DFT results

1. amorphous HfF4 model, ligand transfer F* + SiCl3(CH3) → Cl* + SiFCl2(CH3), which hands Cl to a top Hf atom (originally bonded to 6 F), 1.39 nm² cell: r²SCAN+rVV10 (remark: one site of one small amorphous model) length of the new Cl-Hf bond in the product 2.32 Å